DFT results

## Cs3Sc2NpTe6 in C2/m
r2SCAN+rVV10 results
m_e* (DOS): 1.1 mₑ
effective density of states for electrons at T = 300 K: 2.9e+19 per cm³
energy separation to the next conduction band of the same spin: 0.03 eV
hole mass: 1.3 mₑ
m_dh*: 1.4 mₑ
VB effective density of states at 300 K: 3.9e+19 per cm³

## WBr₃Cl in P1̄
r2SCAN+U+rVV10 results
m_e* (DOS): 7.3 mₑ
effective density of states for electrons at T = 300 K: 4.9e+20 per cm³
energy separation to the next conduction band of the same spin: 0.11 eV
hole mass: 4.8 mₑ
m_dh*: 5.2 mₑ
VB effective density of states at 300 K: 3e+20 per cm³